Within r²SCAN molecular dynamics, a recoiling Si atom in SiGe (F-43m) (bonded to 4 Ge, 144-atom cell at 0 K, kicked along [-1 -0.72 0.65], 11° from pointing at a bonded neighbour, on a line that passes 0.5 Å from the Ge atom 2.4 Å ahead, one trajectory after a recoil of 20.6 eV) is found to have a ΔE<sub>pot</sub> at 3.82 fs (relative to the pristine crystal) of 1.93 eV, a ΔE<sub>pot</sub> at 4.81 fs (relative to the pristine crystal) of 3.34 eV, a ΔE<sub>pot</sub> at 8.17 fs (relative to the pristine crystal) of 11.05 eV, a ΔE<sub>pot</sub> at 11.24 fs (relative to the pristine crystal) of 14.81 eV, a ΔE<sub>pot</sub> at 16.81 fs (relative to the pristine crystal) of 4.91 eV and a ΔE<sub>pot</sub> at 26.01 fs (relative to the pristine crystal) of 5.28 eV.
The Si PKA in cubic Si (Fd-3m, cubic) (PKA coordinated by 4 Si, 144-atom supercell, 0 K, recoil direction [0.83 -0.98 -1], 5° from the direction to a bonded neighbor, impact parameter 0.2 Å with the Si atom 2.4 Å ahead, single trajectory, PKA energy 14.3 eV) was studied in HSE06 on r²SCAN geometries (remark: not checked against measurements), where its highest potential energy of any trajectory frame, referenced to the ideal crystal equals 11.72 eV.
Within PBEsol on r²SCAN geometries, the Si PKA in N<sub>4</sub>Si<sub>3</sub> (β-Si<sub>3</sub>N<sub>4</sub> crystal structure, CN = 4 (N), 182-atom box at 0 K, [-0.9 -0.1 1 -0.09] recoil, 56° from a direct hit on a bonded neighbour, N atom 3.0 Å downrange at a lateral offset of 1.3 Å, single run with E<sub>PKA</sub> = 81 eV) (remark: not checked against measurements) is found to have a highest potential energy of any trajectory frame, referenced to the ideal crystal of 52.18 eV.
The Ge PKA in cubic Ge (Fd-3m, cubic) (individual trajectory, 144-atom cell, T = 0 K, struck atom bound to 4 Ge atoms and given 11.9 eV of kinetic energy, directed about 3° from [111] and 3° from the direction of a bonding partner, Ge atom 2.5 Å forward along the recoil axis at a lateral offset of 0.1 Å) was studied in r2SCAN (remark: not checked against measurements), where its highest potential energy of any trajectory frame, referenced to the ideal crystal equals 9.36 eV.
Within r²SCAN molecular dynamics, the O PKA in HfO<sub>2</sub> (baddeleyite-type monoclinic phase with a < b < c and β = 99°, 192-atom cell, T = 0 K, one run, primary knock-on atom bonded to 4 Hf, launched with 20.6 eV at ~3° off [001] and 50° from head-on with a bonded neighbour, aimed to miss the O atom 2.6 Å ahead by 0.2 Å) (remark: may be off, as a trajectory didn't conserve energy well) is found to have a ΔE<sub>pot</sub> at 2.88 fs (relative to the pristine crystal) of 1.55 eV, a ΔE<sub>pot</sub> at 3.62 fs (relative to the pristine crystal) of 2.44 eV, a ΔE<sub>pot</sub> at 5.98 fs (relative to the pristine crystal) of 6.24 eV, a ΔE<sub>pot</sub> at 8.74 fs (relative to the pristine crystal) of 10.32 eV, a ΔE<sub>pot</sub> at 12.18 fs (relative to the pristine crystal) of 11.64 eV and a ΔE<sub>pot</sub> at 19.37 fs (relative to the pristine crystal) of 11.67 eV.
Within r²SCAN molecular dynamics, a recoiling C atom in C (Fd-3m) (bonded to 4 C, 184-atom cell at 0 K, kicked about 3° off [-1-1-1], 69° from pointing at a bonded neighbour, on a line that passes 0.2 Å from the C atom 4.6 Å ahead, one trajectory after a recoil of 32.6 eV) is found to have a ΔE<sub>pot</sub> at 25.31 fs (relative to the pristine crystal) of 27.68 eV, a ΔE<sub>pot</sub> at 36.91 fs (relative to the pristine crystal) of 25.99 eV, a ΔE<sub>pot</sub> at 53.29 fs (relative to the pristine crystal) of 24.70 eV, a ΔE<sub>pot</sub> at 80.24 fs (relative to the pristine crystal) of 23.65 eV, a ΔE<sub>pot</sub> at 120.02 fs (relative to the pristine crystal) of 24.13 eV and a ΔE<sub>pot</sub> at 181.35 fs (relative to the pristine crystal) of 22.35 eV.
The N PKA in hexagonal AlN (P6<sub>3</sub>mc, hexagonal) (hexagonal wurtzite lattice, struck atom bound to 4 aluminum atoms, cell of 192 atoms at 0 K, a single 39.1 eV recoil in the [-0.37 1 -0.63 0.32] direction, 20° from heading straight for a bonded atom, initial line of flight missing the aluminum atom 1.8 Å ahead by 0.7 Å) was studied in RPBE on r²SCAN geometries (remark: not checked against measurements), where its highest potential energy of any trajectory frame, referenced to the ideal crystal equals 28.87 eV.
The As PKA in cubic AsGa (F-43m, cubic) (144-atom simulation box at 0 K, individual trajectory at recoil energy 24.8 eV, 4 bonded Ga neighbours, impulse along [-0.08 -1 -0.75] at 33° to the direction towards one of them, As atom 4.0 Å forward along the recoil axis and 0.6 Å off it) was studied in RPBE on r²SCAN geometries (remark: not checked against measurements), where its highest potential energy of any trajectory frame, referenced to the ideal crystal equals 17.40 eV.
Within HSE06 on r²SCAN geometries, a recoiling N atom in Si2N2O (sinoite structure, axes c < b < a, bonded to 3 Si, 200-atom cell at 0 K, kicked along [0.34 0.45 -1], 51° from pointing at a bonded neighbour, on a line that passes 1.3 Å from the Si atom 1.1 Å ahead, one trajectory after a recoil of 17.2 eV) (remark: not checked against measurements) is found to have a highest potential energy of any trajectory frame, referenced to the ideal crystal of 15.20 eV.